Computed values

Task: estimate the r2SCAN+SOC result for SrPtGe3 [No. 107] (uniaxial [001] strain of +3.6%).
Answer: density of states within about 0.2 eV of the Fermi level 0.288 states/eV per atom, energy relative to the unstrained cell 7.379 meV/atom and uniaxial stress, positive in tension 3.367 GPa

Q: What does LDA (VWN) give for RhIr2 [P-3m1]?
A: The theoretical band gap is 0.00 eV.

Task: estimate the HSEsol result for BaPtTe [P63/mmc].
Answer: theoretical band gap 0.00 eV

Task: estimate the WC result for Cu2ZrP2 [P-3m1].
Answer: formation energy -0.67 eV/atom

Q: What does DFT (r2SCAN) give for AlIn5SbAs5 [No. 1] (remark: doubtful: the gap is so narrow that the bands may be inverted)?
A: The hole mass (harmonic mean over directions) is 0.077 m_e.

Task: estimate the optPBE-vdW result for CsMgBeCl5 [No. 1] (remark: doubtful: it relaxed to a cell whose proportions differ from the given one's by over 8%).
Answer: formation energy -1.99 eV/atom

Q: What does DFT (r2SCAN) give for GaAl3N2P2 [Cmm2]?
A: The lowest optical phonon at the zone centre (negative if imaginary) is 148.1 cm⁻¹.

Task: estimate the DFT (r2SCAN) result for Sr2Au2SSeF2 [P4mm].
Answer: formation energy -2.10 eV/atom

Task: estimate the PET-OMat-S (machine-learned potential) result for Ag5Sn [No. 189] ((0001) biaxial strain, ε = -1%).
Answer: energy relative to the unstrained cell 1.241 meV/atom and mean in-plane stress, positive in tension -1.091 GPa

Task: estimate the SevenNet-0 (machine-learned potential) result for Cu2SiTe3 [Cmc21].
Answer: bulk modulus 49 GPa

Task: estimate the PET-OMAD-S+D3(BJ) (machine-learned potential) result for InAl5N6 [No. 157].
Answer: formation energy -1.29 eV/atom

Task: estimate the HSE06+D3(BJ) result for ReTiMoS6 [No. 156] (remark: doubtful: the cell isn't fully relaxed).
Answer: formation energy -0.98 eV/atom